AuAl2 (space group No. 225), boron in an interstitial position (B_{i}), additional low-energy B_i geometry, neighbours Au ×1 and Al ×4, nearest pristine-lattice Au site at 1.40 Å | r2SCAN | minimum B-Au distance 2.05 angstrom | minimum B-Al distance 2.17 angstrom